Task: estimate the vdW-DF result for In4CdP4Se [R3m] (+3.6% shear strain between [1-100] and [11-20]).
Answer: energy relative to the unstrained cell 3.175 meV/atom and shear stress 0.994 GPa

Task: estimate the GFN1-xTB (tight binding) result for GeSi5 [I-4m2] (-2% uniaxial strain along [110]).
Answer: energy relative to the unstrained cell 2.390 meV/atom and uniaxial stress, positive in tension -1.678 GPa

Task: estimate the GGA-PBEsol result for GaIn2Na3O6 [P-31m] (-1% uniaxial strain along [0001]).
Answer: energy relative to the unstrained cell 0.808 meV/atom and uniaxial stress, positive in tension -2.171 GPa

Task: estimate the optB88-vdW result for Li6S2Se [I4/mmm] (-0.75% biaxial strain in the (001) plane).
Answer: energy relative to the unstrained cell 0.621 meV/atom and mean in-plane stress, positive in tension -0.682 GPa

Task: estimate the MACE-MPA-0+D3(BJ) (machine-learned potential) result for Al8P5Sb3 [Pm] (+1.5% biaxial strain in the (010) plane).
Answer: energy relative to the unstrained cell 4.409 meV/atom and mean in-plane stress, positive in tension 2.030 GPa

Task: estimate the GGA-PBEsol result for Ba2LaNbO6 [C2/m] (-1% uniaxial strain along [100]).
Answer: energy relative to the unstrained cell 0.774 meV/atom and uniaxial stress, positive in tension -1.571 GPa

Q: What does BEEF-vdW give for Al4In2P3Sb3 [P3m1] (-3% biaxial strain in the (11-20) plane, other dimensions held)?
A: The energy relative to the unstrained cell is 21.76 meV/atom and the mean in-plane stress, positive in tension is -4.506 GPa.

Q: What does GGA-PBEsol give for beta-tellurium(VI) oxide (-4.5% biaxial strain in the (11-20) plane)?
A: The energy relative to the unstrained cell is 48.69 meV/atom and the mean in-plane stress, positive in tension is -15.96 GPa.

Task: estimate the SevenNet-l3i5 (machine-learned potential) result for Cs3H2F [Immm] (+1.5% biaxial strain in the (001) plane, other dimensions held).
Answer: energy relative to the unstrained cell 0.551 meV/atom and mean in-plane stress, positive in tension 0.171 GPa

Q: What does GGA-PBEsol give for cubic ceric oxide (+3% shear strain between [001] and [110])?
A: The energy relative to the unstrained cell is 2.210 meV/atom and the shear stress is 1.806 GPa.

Task: estimate the GGA-PBEsol result for zinc blende cadmium(II) selenide (-1.5% uniaxial strain along [110]).
Answer: energy relative to the unstrained cell 0.884 meV/atom and uniaxial stress, positive in tension -0.672 GPa

Q: What does r²SCAN give for Zn5Hg3S5Se3 [P3m1] (-2.4% biaxial strain in the (0001) plane)?
A: The energy relative to the unstrained cell is 9.241 meV/atom and the mean in-plane stress, positive in tension is -2.725 GPa.

Task: estimate the GGA-PBEsol result for SnThLi2Se4 [P2/m] (-3% biaxial strain in the (001) plane).
Answer: energy relative to the unstrained cell 10.38 meV/atom and mean in-plane stress, positive in tension -2.404 GPa

Task: estimate the r²SCAN result for GeSiO4 [Cmmm] (+0.8% biaxial strain in the (010) plane).
Answer: energy relative to the unstrained cell 2.474 meV/atom and mean in-plane stress, positive in tension 6.389 GPa

Q: What does GGA-PBEsol give for arsenopyrite-type iridium dinitride (-1.2% uniaxial strain along [010])?
A: The energy relative to the unstrained cell is 3.570 meV/atom and the uniaxial stress, positive in tension is -10.66 GPa.

Task: estimate the LDA result for elemental silicon [Ia-3] (+3.6% shear strain between [001] and [110]).
Answer: energy relative to the unstrained cell 4.788 meV/atom and shear stress 2.355 GPa

Task: estimate the r²SCAN result for Mg2AgGaTe4 [I-42m] (+4.5% uniaxial strain along [001], other dimensions held).
Answer: energy relative to the unstrained cell 10.41 meV/atom and uniaxial stress, positive in tension 2.260 GPa

Task: estimate the SevenNet-0 (machine-learned potential) result for cubic trilithium antimonide (+3.6% shear strain between [110] and [001]).
Answer: energy relative to the unstrained cell 2.022 meV/atom and shear stress 1.023 GPa

Q: What does PET-OMAD-S (machine-learned potential) give for huanzalaite (magnesium wolframate) (+0.8% biaxial strain in the (001) plane)?
A: The energy relative to the unstrained cell is 1.052 meV/atom and the mean in-plane stress, positive in tension is 1.895 GPa.

Q: What does r²SCAN give for Cd3Mg2SSe4 [R3m] (-0.75% biaxial strain in the (0001) plane)?
A: The energy relative to the unstrained cell is 0.852 meV/atom and the mean in-plane stress, positive in tension is -0.678 GPa.

Task: estimate the PET-OMat-S (machine-learned potential) result for Cu2NiSc3 [Cmmm] (+3% biaxial strain in the (001) plane, other dimensions held).
Answer: energy relative to the unstrained cell 17.89 meV/atom and mean in-plane stress, positive in tension 5.411 GPa

Task: estimate the MACE-MPA-0 (machine-learned potential) result for CsK4H5 [C2/m] (-1.5% biaxial strain in the (001) plane, other dimensions held).
Answer: energy relative to the unstrained cell 1.661 meV/atom and mean in-plane stress, positive in tension -0.747 GPa

Task: estimate the r²SCAN result for Ti3Pb2O8 [C2/m] (+1.5% biaxial strain in the (010) plane, other dimensions held).
Answer: energy relative to the unstrained cell 3.212 meV/atom and mean in-plane stress, positive in tension 2.375 GPa

Q: What does PET-MAD-S 1.6 (machine-learned potential) give for hexagonal magnesium boronitride (+1.5% biaxial strain in the (0001) plane)?
A: The energy relative to the unstrained cell is 3.407 meV/atom and the mean in-plane stress, positive in tension is 2.860 GPa.